First-principles data

Within G0W0@r2SCAN + r2SCAN relaxation energies, a Ti substitutional on Ga (Ti$_{\mathrm{Ga}}$) in GaAl$_7$N$_8$ (No. 8) (an ordered alloy) (remark: less sure for a partly filled d or f shell; the host's gap may be too narrow; not converged with the cell's size; not checked against measurements) is found to have a transition level above valence band (+1/0) of 4.00 eV.
An interstitial Ti atom (Ti$_{\mathrm{i}}$) in Si (in its lowest form at each charge) was studied in HSE06 (remark: a charge isn't stable at this strain), where its change in formation energy at +2% biaxial strain in the (001) plane in the most favourable orientation (charge 0) equals -192 meV.
the gas-phase dissociative electron attachment e⁻ + PCl2(OiPr) → PCl(OiPr) + Cl⁻ was studied in r2SCAN-D4//ωB97X-D3(BJ) (remark: not checked against measurements), where its thermochemical threshold energy at 0 K equals -0.03 eV.
Within optB88-vdW//rev-vdW-DF2, the ligand dissociation Al(N(CH$_3$)$_2$)2F(ad) → Al(N(CH$_3$)$_2$)F(ad) + N(CH$_3$)$_2$(ad) on Al$_3$Ta(110) (Al-terminated) (remark: this method puts whole depositions too far uphill) is found to have a reaction energy (each species adsorbed separately) of 0.51 eV.
antimony substituting for a single silicon atom 3.1 Å beneath the nickel-terminated (100) surface of delta-Ni$_2$Si (axes b < a < c) was studied in rev-vdW-DF2 (remark: this method missed its lab check on pure metals; the clean slab may be magnetic), where its substitution energy (Sb taken from gaseous SbH3 minus 3/2 H2, Si returned to solid Si) equals 0.37 eV.
Within r2SCAN+rVV10, Y-substituted wurtzite Ga$_{0.75}$Sc$_{0.25}$N (12.5% cation-site substitution) (stress-free, one quasi-random Ga30Sc12Y6N48 cell, uniform polarization reversal through the layered hexagonal structure) is found to have a spontaneous polarization (half the charge switched along c) of 106.8 μC/cm², a mean travel of the anions relative to the cations of 1.115 Å and an effective charge of an anion over its travel of -3.04 e.
Within r2SCAN, C15 CaPd$_2$ (r2SCAN structure) is found to have a product ρλ of resistivity and mean free path (constant mean free path) of 16.0 ×10⁻¹⁶ Ω m².
An O atom (bonded to 3 In and 1 Zn at 1.95 to 2.25 Å) in non-crystalline In–Ga–Zn oxide with [In]:[Ga]:[Zn] = 4:1:1 (defect-free, quenched sample 1) was studied in LAK on r2SCAN geometries (remark: such values missed their lab check; a learned potential made the glass), where its quadrupole coupling C_Q of ¹⁷O equals -1.77 MHz.
Within PBEsol, solute carbon at the asymmetric Σ75 (3 $\bar{4}$ 0)/(2 $\bar{1}$1 10) interface between two body-centred cubic molybdenum grains misoriented by 52.2° (lowest arrangement found, 1.34 solute atoms per nm²) (remark: not checked against measurements) is found to have a segregation energy from its most stable site in bulk Mo (negative if bound) (mean per solute atom) of -2.31 eV.
Within harmonic transition-state theory on rev-vdW-DF2, the reaction of adsorbed Ru(CH$_2$CHCHCH$_2$) with adsorbed O to give adsorbed Ru and adsorbed CH$_2$CHCHCH$_2$O on the (10$\bar{1}$5) surface of ruthenium (remark: this method missed its lab check on barriers; an earlier saddle may be higher) is found to have a log10 of the forward rate constant in s⁻¹ (200 °C, per site at unit coverages) of -12.7, a log10 of the forward rate constant in s⁻¹ (300 °C, per site at unit coverages) of -8.2, a log10 of the forward rate constant in s⁻¹ (400 °C, per site at unit coverages) of -5.1 and a log10 of the backward rate constant in s⁻¹ (300 °C, per site at unit coverages) of 2.0.
Within HSE06 ΔSCF on r2SCAN+rVV10 geometries, an O atom (in CH3O3S; bonded to S; accepting an H bond from O) of the adsorbed product of the step OH* + MeSO3H → O3SMe* + H2O on HfO$_2$($\bar{1}$11) (monoclinic, hydroxylated, 2.3 terminal OH nm⁻² + 2.3 bridging OH nm⁻²) (coverage 0.76 per nm²) (remark: not checked against measurements; the product may have lower forms) is found to have a core-level O 1s binding-energy shift (relative to O bonded to S in gaseous MeSO3H) of -1.10 eV.
the reaction CH$_2$C* → CH$_2$* + C* on the Si-terminated tetragonal WSi$_2$(112) surface was studied in rev-vdW-DF2 (remark: not checked against measurements; the surface itself rearranges), where its reaction energy (each species adsorbed separately) equals 0.62 eV.
low-density a-InGaZnO$_4$ (5.53 g/cm³) with interstitial O (at a site where it rests at charge 0 as a peroxide ion, with O bonded to Ga at 1.91 Å, Zn at 2.02 Å, and O bonded to Zn at 1.90 Å, In at 2.20 Å) was studied in HSE06 (relaxed in HSE06) (remark: a learned potential made the glass; not checked against measurements, and a related check on crystals missed; one site in one model), where its transition level above valence band (0/-2) equals 1.42 eV.
An In atom (bonded to 5 O; 2.67 Å from the defect) at interstitial H (charge -1; as a hydroxyl; nearest metals In at 2.7 Å, In at 2.7 Å, Ga at 2.9 Å, In at 3.0 Å and In at 3.0 Å) in a-In-Ga-O (cation ratio In:Ga = 1:1) was studied in HSE06 on r2SCAN geometries (remark: such values missed their lab check, which had only other elements; a learned potential made the glass; metals trap two of the electrons, and in HSE06 such forms are almost never as stable as charge +1), where its quadrupole coupling C_Q of ¹¹⁵In equals -202 MHz.
Within r2SCAN+rVV10, the reaction SiH2(g) → SiH2* (addition to dangling bonds; the Si atom bridges the two sites) at neighbouring atoms of two dimers in one row (bare Ge and bare Ge) on clean Ge(001)-2x1 (2.56 nm² cell) (remark: this method missed its lab check on barriers; no saddle was found) is found to have an activation barrier (from the start of the path) of 0.00 eV.
N_i in an m-HfO$_2$(001) stack with TaC(001) electrodes on both sides (2.0 Å from the electrode's outer plane at interface 1, 7.5×10¹³ per cm²) was studied in r2SCAN (remark: one site in one model; the defect moves or rebonds away from this site; not checked against measurements), where its formation energy at the electrode's Fermi level (against N2 molecules) equals -2.17 eV.
Within ωB97M(2)//PBE0-D3(BJ), the gas-phase reaction Hf(N(CH3)2)4 → Hf(CH3NCH2)(N(CH3)2)2 + HN(CH3)2 (remark: the same calculation in ωB97M-V missed its lab check on main-group barriers; the saddle lies below the separated products) is found to have an activation enthalpy at 298 K (one step) of 157.1 kJ/mol.
the gas-phase dissociative ionization e⁻ + LaH(vinyl)2 → LaH(vinyl) + C2H3⁺ + 2 e⁻ was studied in r2SCAN-D4//ωB97X-D3(BJ) (remark: not checked against measurements), where its thermochemical threshold energy at 0 K equals 11.87 eV.
The band of the umbrella of CH3 bonded to Al and Si (mixed with the umbrella of CH3 bonded to Si; one mode per cell) at the reacting site after the step SiMe3(NMe2) → SiMe3* + NMe2* on bare AlN(10-10) (0.9 nm² cell) was studied in PBEsol (remark: not checked against measurements; the product may have lower forms), where its infrared intensity (per cell, field normal to the surface) equals 1.3 km/mol.
gaseous TaO2 (name: tantalum dioxide) was studied in r2SCAN-D4//ωB97X-D3(BJ) (remark: not checked against measurements), where its vertical ionization energy equals 8.81 eV, its adiabatic ionization energy equals 8.74 eV, its vertical electron affinity equals 1.90 eV, its adiabatic electron affinity equals 1.92 eV and its anion vertical detachment energy equals 1.99 eV.
gaseous RuH(PF3)2⁻ (singlet, anion of: hydridobis(trifluorophosphine)ruthenium) was studied in PBE0-D3(BJ)//ωB97X-D3(BJ), where its electronic energy of the triplet relative to the singlet equals 0.42 eV.
An O atom (bonded to 3 Ga at 1.85 to 1.91 Å) in non-crystalline In–Ga–Zn oxide with [In]:[Ga]:[Zn] = 1:2:1 (defect-free, quenched sample 1) was studied in HSE06 on r2SCAN geometries (remark: such values missed their lab check; a learned potential made the glass), where its quadrupole coupling C_Q of ¹⁷O equals 4.60 MHz.
Within PBEsol on rescaled r2SCAN geometries, an interstitial N atom (N$_{\mathrm{i}}$) in Pt (No. 225) (under 1 bar of N2, if no compound forms) (remark: the same calculation in r2SCAN missed its lab check on heats of solution; run without spin, though r2SCAN would give the crystal moments) is found to have a log10 of the solubility in N atoms per host atom (100 °C) of -31.7, a log10 of the solubility in N atoms per host atom (400 °C) of -19.5 and a log10 of the solubility in N atoms per host atom (800 °C) of -13.9.
Within HSE06, Pt on Se's site in free-standing monolayer 1T-PtSe2 (remark: depends on the cell's size; a hybrid suits the metal reservoir poorly; not checked against measurements) is found to have a formation energy when neutral (from fcc Pt and solid Se) of 1.72 eV, a formation energy when neutral (Pt-rich) of 0.95 eV and a formation energy when neutral (Se-rich) of 3.28 eV.
Within r2SCAN on PBEsol geometries, randomly placed Si vacancies in Pd$_2$Si (No. 189) (12.2 per 100 lattice sites, or 37% of the Si sites) (remark: the lattice partly rebuilt itself on relaxing; a cell changed shape, which a film might not allow) is found to have a rough share of the projected density of states at the Fermi level (on Si) of 7 % and a rough share of the projected density of states at the Fermi level (on Pd) of 93 %.
the reaction Al(MeCp)(CH3)* → Al(MeCp)* + CH3* on Al/Sc-terminated Al3Sc(111) was studied in r2SCAN+rVV10//rev-vdW-DF2 (remark: this method puts whole depositions too far uphill), where its reaction energy (each species adsorbed separately) equals -0.29 eV.
N2 adsorbed on fluorinated wurtzite ZnO(10-10), with 11.9 F per nm² (coverage 0.75 per nm², intact) was studied in r2SCAN+rVV10 (remark: the surface is metastable, as it has a lower form), where its net Bader charge on the adsorbate equals 0.01 e and its vacuum level shift on adsorption equals -0.08 eV.
Within r2SCAN, dissolved Ag in TaC (No. 225) (rich limits set by the pure elements or spontaneous vacancies, ignoring other compounds) (remark: not checked against measurements) is found to have an equilibrium activation energy of diffusion as an interstitial, from its most stable site (Ta-rich) of 8.63 eV and an equilibrium activation energy of diffusion as an interstitial, from its most stable site (C-rich) of 9.26 eV.
the gas-phase dissociative electron attachment e⁻ + HfCl3(NHtBu) → HfCl2(NHtBu) + Cl⁻ was studied in B2GP-PLYP-D3(BJ)//ωB97X-D3(BJ) (remark: not checked against measurements), where its thermochemical threshold energy at 0 K equals 1.86 eV.
wurtzite ZnO with Mg on 4.17% of the cation sites (stress-free, one quasi-random Zn46Mg2O48 cell) was studied in r2SCAN (remark: not checked against measurements), where its lattice constant a equals 3.237 Å and its lattice constant c equals 5.209 Å.
O at the coherent interface of Cu(111) with two sheets of h-BN (one solute atom per 0.66 nm², matched at 1:1 surface cells, rotated by 0°, BN strained by 0.7% and 0.7%) was studied in RPBE+D4 (remark: the same calculation in r2SCAN missed its lab check; an idealized interface, with no sites tried inside the BN), where its Rice-Wang change in the work of separation per solute atom (negative if embrittling) (solute on the Cu fracture surface) equals 0.15 eV.
The reaction O-H* + Ru(acac)2(CO)2 → O-Ru(acac)(CO)2* + Hacac (Ru(acac)2(CO)2 = bis(acetylacetonato)dicarbonylruthenium) at a full inhibitor layer of acetic acid (bound by AcOH + OH* → C2H3O2* + H2O; 3.4 per nm²) on amorphous SiO2 with 4.1 OH per nm² (1.45 nm² cell, gas at 10 Pa) was studied in transition-state theory on r2SCAN+rVV10 (remark: not checked against measurements; crowded by its periodic images; from a constrained structure, not a true saddle; one patch of a glass that a learned potential made; other bonds change too; the slab has a lower form; with estimated vibrations), where its log10 of the net rate per site in s⁻¹, ignoring competing reactions (150 °C) equals -18.8, its log10 of the net rate per site in s⁻¹, ignoring competing reactions (250 °C) equals -16.0 and its log10 of the net rate per site in s⁻¹, ignoring competing reactions (350 °C) equals -14.1.